With r2SCAN, we obtain for InSrBaAsO6 (space group F-43m, #216) a calculated bandgap energy of 0.99 eV. With AM05, we obtain for PtRu2Nb (space group P4/mmm, #123) an electronic density of states near the Fermi level (within about 0.2 eV) of 0.816 states/eV per atom and a ⟨vF⟩ of 4.455 10⁵ m/s. With HSE06, we obtain for ScSbO4 (space group C2/m, #12) a calculated bandgap energy of 4.82 eV. With r2SCAN+D3(BJ), we obtain for Na2SbO3F (space group I4mm, #107) a calculated bandgap energy of 2.31 eV. With PBEsol, we obtain for Ag2ZnSiSe4 (space group I-42m) (on the lattice of Ag2ZnSiS4) (remark: doubtful) an ε∞ (isotropic average) of 8.793 and a directionally averaged long-wavelength refractive index of 2.965. With PBEsol, we obtain for Ag2AuZr (space group I-4m2, #119) a ⟨ρλ⟩ (orientational average) of 11.56 10⁻¹⁶ Ω m², a (ρλ)_ab of 10.23 10⁻¹⁶ Ω m², a ρλ along the c-axis of 15.63 10⁻¹⁶ Ω m², a ν_VRH of 0.398, a polycrystalline P-wave velocity of 3.943 km s⁻¹ and an isotropic aggregate VS of 1.624 km s⁻¹. Calculations on Mo7Ti (space group Cmmm, #65) with PBEsol yield an electronic density of states near the Fermi level (within about 0.2 eV) of 0.505 states/eV per atom, a Hill shear modulus of 116.9 GPa, a modulus of elasticity (Hill average) of 305.0 GPa, a ν_VRH of 0.304, a polycrystalline P-wave velocity of 6.520 km s⁻¹ and an isotropic aggregate VS of 3.457 km s⁻¹. Calculations on CuBiO4 (space group Cmmm, #65) (-0.5% biaxial strain in the (001) plane) with HSE06 yield a calculated bandgap energy of 0.00 eV. Calculations on TlAgSe2O8 (space group C2/m, #12) with r2SCAN0 yield a calculated smallest direct gap of 2.777 eV. Calculations on LaMo2Ge2C (space group P4/mmm) with HSE06 yield a ΔEf of -0.47 eV atom⁻¹. With r2SCAN+D3(BJ)-ATM, we obtain for PdCs2Te2 (space group Immm, #71) (remark: without LO-TO splitting) a highest-frequency Γ mode without LO–TO splitting of 192 1/cm. Calculations on chalcopyrite GaAgTe2 with rev-vdW-DF2 yield a minimum optical phonon frequency ω_min at the Γ point (imaginary modes negative) of -61.28 1/cm. With PBEsol, we obtain for Zn2Au2Cs2TeSe3 (space group Cm, #8) a volume of 29.4 Å³/atom. Calculations on FeRu3Al4 (space group P4/mmm) with SCAN yield a calculated bandgap energy of 0.00 eV. Calculations on AlGaAg2S4 (space group I-4, #82) with PBEsol (remark: without LO-TO splitting) yield a highest-frequency Γ mode without LO–TO splitting of 425 1/cm. Calculations on HfTiNbSn (space group P4mm) with PBEsol yield a C13 of 96.97 GPa, a C33 of 190.3 GPa, a C44 of 75.00 GPa, a direction-averaged ωp of 3.971 eV, an in-plane Drude plasma frequency of 4.126 eV and a c-axis Drude plasma frequency of 3.643 eV. With PET-OMAD-S (machine-learned potential), we obtain for SnCuRuTi (space group I-4m2, #119) (remark: without LO-TO splitting) a highest-frequency Γ mode without LO–TO splitting of 249 1/cm. With PBEsol, we obtain for SnAg2BeTe4 (space group I-4, #82) a volume of 29.3 Å³/atom. Calculations on CuGePS (space group R3m, #160) (+1.12% shear strain between [1-100] and [11-20]) with r2SCAN yield a mean nearest-neighbor separation of 2.215 Å, a distance from copper to the closest atom in its first coordination shell of 2.220 Å and a maximum first-shell bond length around copper of 2.284 Å. With r2SCAN+D4, we obtain for ZnHgBeS3 (space group Imm2, #44) (+0.75% biaxial strain in the (100) plane) a minimum optical phonon frequency ω_min at the Γ point (imaginary modes negative) of 32.66 1/cm, an ε∞ (isotropic average) of 6.280 and a directionally averaged long-wavelength refractive index of 2.506. With HSE06, we obtain for Ga2Rh4Ba2AsP (space group Amm2, #38) a ΔEf of -1.00 eV atom⁻¹. With r2SCAN, we obtain for InNaCs2Br3Cl3 (space group Fmm2, #42) a density ρ of 3.861 g/cc, a mean nearest-neighbor separation of 2.850 Å, a cell parameter a of 10.60 Å, a b of 11.15 Å, a cell length c of 10.91 Å and an average distance d_avg from Cl to the 2 nearest atoms of 2.650 Å. With SevenNet-l3i5+D3(BJ) (machine-learned potential), we obtain for CaSrSF2 (space group P4/mmm, #123) (2 + 2 superlattice) a volume of 17.8 Å³/atom. With r2SCAN, we obtain for CrZnF6 (space group R-3, #148) (+2.4% uniaxial strain along [0001], other dimensions held) a minimum optical phonon frequency ω_min at the Γ point (imaginary modes negative) of 116.7 1/cm.